DFT results

We ran HISS on a Ge dangling bond (backed by two Ge and one O) near the interface of HfO2 on Ge(001) (0.4 Å into the Ge from interface 2, the lower (001) face of Ge against HfO2, total charge +1, reaction: Ge-H + H on an anion → bare Ge + H2) (remark: one path at one site in one model; the bonds that change differ from those named; may include a change elsewhere in the stack; not checked against measurements) and found that its energy of the initial state with respect to a lone neutral dangling bond, a free H2 molecule and a hole at the Ge VBM is -2.57 eV and its E(TS) w.r.t. isolated neutral DB + gas-phase H2 + hole at E_VBM(Ge) is 0.05 eV.

We ran DFT-HSE06 on a Si dangling bond (backed by two O and one Ge) near the interface of SiO2 on Ge(001) (1.1 Å into the amorphous SiO2 from interface 2, total charge +1, reaction: Si-H + H on an anion → bare Si + H2) (remark: one path at one site in one model; the bonds that change differ from those named; the reactants have a lower arrangement; this method missed its lab check) and found that its energy of the initial state with respect to a lone neutral dangling bond, a free H2 molecule and a hole at the Ge VBM is -0.64 eV.

When a germanium dangling bond back-bonded to three germanium atoms near the interface of GeO2 with Ge(001) (1.5 Å into the Ge from interface 2, total charge +1, reaction: Ge-H + H in a bond of the channel → bare Ge + H2) is calculated with HISS (remark: one path at one site in one model; an end point may not be fully relaxed; not checked against measurements), the energy of the initial state with respect to a lone neutral dangling bond, a free H2 molecule and a hole at the Ge VBM is -0.02 eV.

We ran DFT-r2SCAN on Ge dangling-bond defect of the Ge_2O≡Ge type near the interface of Al2O3 on Ge(001) (0.3 Å into the Ge from interface 2, the lower (001) face of Ge against Al2O3, total charge +1, reaction: Ge-H + H on an anion → bare Ge + H2) (remark: one path at one site in one model; not checked against measurements) and found that its energy of the initial state with respect to a lone neutral dangling bond, a free H2 molecule and a hole at the Ge VBM is -0.71 eV, its E(TS) w.r.t. isolated neutral DB + gas-phase H2 + hole at E_VBM(Ge) is 0.56 eV and its final-state energy relative to the isolated neutral dangling bond, gas-phase H2 and a hole at the Ge VBM is 0.36 eV.